Formula, Case, Functional, Remark, Result
V_O defect in the interface region of Al₂O₃ on GaN(0001), "4.7 Å into the amorphous Al2O3 from interface 2, the N face, (000-1), of GaN against Al2O3, at a site bonded to 3 Al", HISS, one site in one model; the same calculation in HSE06 missed its lab check, "E(+1/0) − E_V, with E_V of GaN 3.48 eV"
O vacancy with added H near the interface of SiO2 on the polar faces of GaN, "0.7 Å into the amorphous SiO2 from interface 1, the Ga face, (0001), of GaN against SiO2", HSE, one site in one model; a metastable level; includes a wider rearrangement of the stack; this method missed its lab check, "E(0/-1) − E_V, with E_V of GaN 2.39 eV"
Ga dangling bond (backed by three N) with Si in place of the Ga near the interface of Si3N4 on the polar faces of GaN, "0.6 Å into the GaN from interface 1, the Ga face, (0001), of GaN against Si3N4", r²SCAN, one site in one model; the defect moves or rebonds away from this site; a nearby site is lower; its depth differs with its charge; the same calculation in HSE06 missed its lab check, "E(+2/+1) − E_V, with E_V of GaN 1.13 eV"